First-principles data

When tetragonal Pt4ZrSc3 (I4/mmm, #139) is calculated with DFT-r2SCAN, the calculated energy band gap is 0.00 eV. We ran DFT-r2SCAN on tetragonal RuMn2MgC (P4/mmm, #123) and found that its calculated energy band gap is 0.00 eV. We ran DFT-r2SCAN on rhombohedral Au3Cu8Hf (R3m, #160) and found that its calculated energy band gap is 0.00 eV. When orthorhombic AuNiCa2 (Amm2, #38) is calculated with DFT-r2SCAN, the calculated energy band gap is 0.00 eV.